Computed values

* GaW2 (I4/mcm): PBEsol density 16.07 g/cm³, mean distance to the nearest neighbour 2.562 Å, lattice constant a 6.049 Å, lattice constant c 4.942 Å, mean distance from the Ga site to its 10 nearest neighbours 2.580 Å